{"compound": "Sr2CaCr3Ni3P6", "space_group": "F222", "method": "r2SCAN meta-GGA", "calculated density [g cm⁻³]": 4.818, "mean nearest-neighbour distance [Å]": 2.427, "lattice parameter a [Å]": 5.385, "cell parameter along the b axis [Å]": 11.62, "lattice parameter c [Å]": 16.15, "mean separation ⟨d⟩ between strontium and its 22 closest neighbors [Å]": 3.492}